{"compound": "amorphous Al2O3 on amorphous InGaZn4O7", "system": "In atom (bonded to 5 O at 2.06 to 2.19 Å; 2.3 Å from the defect's centre; 2.1 Å into the amorphous InGaZn4O7 from the interface) at an O vacancy (charge 0; 1.4 Å into the amorphous InGaZn4O7 from the interface) in a stack", "method": "PBEsol ΔSCF on HSE06 geometries", "remark": "atoms' shifts narrowly missed their lab check; one small model of the interface", "core-level shift (CLS) of In 3d from its mean binding energy inside the pristine (defect-free) amorphous InGaZn4O7 [eV]": -0.13, "In 3d core-level shift in the initial-state approximation, relative to the average for atoms inside the amorphous InGaZn4O7 in the absence of the defect [eV]": -0.09, "core-hole screening part of the indium 3d XPS peak shift from the mean position inside the defect-free amorphous InGaZn4O7 layer [eV]": -0.04}